{"compound": "La2MoO6", "space_group": "I41/acd", "method": "r2SCAN", "elastic compliance sum S11 + S12 at 0 K [1/TPa]": 6.30, "s13(0 K) [1/TPa]": -2.50, "s33(0 K) [1/TPa]": 7.31}
{"compound": "Y2FeC4", "space_group": "Ibam, no. 72", "method": "r2SCAN", "s11(0 K) [1/TPa]": 4.81, "s22(0 K) [1/TPa]": 8.17, "s33(0 K) [1/TPa]": 3.17, "s12(0 K) [1/TPa]": -3.39, "s13(0 K) [1/TPa]": -0.02, "s23(0 K) [1/TPa]": -1.15}
{"compound": "YZnPO", "space_group": "R-3m, no. 166", "method": "r2SCAN", "elastic compliance sum S11 + S12 at 0 K [1/TPa]": 4.13, "s13(0 K) [1/TPa]": -1.19, "s33(0 K) [1/TPa]": 5.94}
{"compound": "MgTi2O4", "space_group": "I4_1/a, no. 88", "method": "r2SCAN+U", "elastic compliance sum S11 + S12 at 0 K [1/TPa]": 4.12, "s13(0 K) [1/TPa]": -2.30, "s33(0 K) [1/TPa]": 7.29}
{"compound": "ordered Ga0.5Al0.5N", "space_group": "Pmc2_1, no. 26", "method": "r2SCAN", "s11(0 K) [1/TPa]": 3.09, "s22(0 K) [1/TPa]": 3.14, "s33(0 K) [1/TPa]": 2.77, "s12(0 K) [1/TPa]": -0.95, "s13(0 K) [1/TPa]": -0.51, "s23(0 K) [1/TPa]": -0.53}
{"compound": "ordered TiGe1.5Si0.5", "space_group": "Pmma, no. 51", "method": "r2SCAN", "s11(0 K) [1/TPa]": 4.47, "s22(0 K) [1/TPa]": 5.00, "s33(0 K) [1/TPa]": 7.07, "s12(0 K) [1/TPa]": -1.19, "s13(0 K) [1/TPa]": -1.35, "s23(0 K) [1/TPa]": -1.34}
{"compound": "Nb3B4", "space_group": "Immm, no. 71", "method": "r2SCAN", "s11(0 K) [1/TPa]": 2.03, "s22(0 K) [1/TPa]": 2.48, "s33(0 K) [1/TPa]": 2.06, "s12(0 K) [1/TPa]": -0.58, "s13(0 K) [1/TPa]": -0.29, "s23(0 K) [1/TPa]": -0.59}
{"compound": "2H-WS2", "space_group": "P63/mmc", "method": "r2SCAN+rVV10", "elastic compliance sum S11 + S12 at 0 K [1/TPa]": 3.24, "s13(0 K) [1/TPa]": -0.66, "s33(0 K) [1/TPa]": 21.4}
{"compound": "Ca2HfO4", "space_group": "Pbam, no. 55", "method": "r2SCAN", "s11(0 K) [1/TPa]": 4.62, "s22(0 K) [1/TPa]": 7.36, "s33(0 K) [1/TPa]": 3.90, "s12(0 K) [1/TPa]": -2.07, "s13(0 K) [1/TPa]": -0.33, "s23(0 K) [1/TPa]": -1.72}
{"compound": "SrPdIn2", "space_group": "Cmcm, no. 63", "method": "r2SCAN", "s11(0 K) [1/TPa]": 18.5, "s22(0 K) [1/TPa]": 25.4, "s33(0 K) [1/TPa]": 18.2, "s12(0 K) [1/TPa]": -8.63, "s13(0 K) [1/TPa]": -8.91, "s23(0 K) [1/TPa]": -2.94}
{"compound": "chalcopyrite CuGaS2", "space_group": "I-42d", "method": "r2SCAN", "elastic compliance sum S11 + S12 at 0 K [1/TPa]": 9.77, "s13(0 K) [1/TPa]": -5.68, "s33(0 K) [1/TPa]": 15.1}
{"compound": "RhIn3", "space_group": "P4_2/mnm, no. 136", "method": "r2SCAN", "elastic compliance sum S11 + S12 at 0 K [1/TPa]": 6.67, "s13(0 K) [1/TPa]": -3.67, "s33(0 K) [1/TPa]": 13.2}
{"compound": "BaCu2O2", "space_group": "I4_1/amd, no. 141", "method": "r2SCAN", "elastic compliance sum S11 + S12 at 0 K [1/TPa]": 11.4, "s13(0 K) [1/TPa]": -4.84, "s33(0 K) [1/TPa]": 10.6}
{"compound": "anti-rutile dititanium nitride", "method": "r2SCAN", "elastic compliance sum S11 + S12 at 0 K [1/TPa]": 2.18, "s13(0 K) [1/TPa]": -0.52, "s33(0 K) [1/TPa]": 2.46}
{"compound": "kesterite Ag2ZnGeS4", "method": "r2SCAN", "elastic compliance sum S11 + S12 at 0 K [1/TPa]": 17.4, "s13(0 K) [1/TPa]": -13.1, "s33(0 K) [1/TPa]": 33.0}
{"compound": "Co3In2S2", "space_group": "R-3m", "method": "r2SCAN", "elastic compliance sum S11 + S12 at 0 K [1/TPa]": 5.01, "s13(0 K) [1/TPa]": -1.41, "s33(0 K) [1/TPa]": 7.47}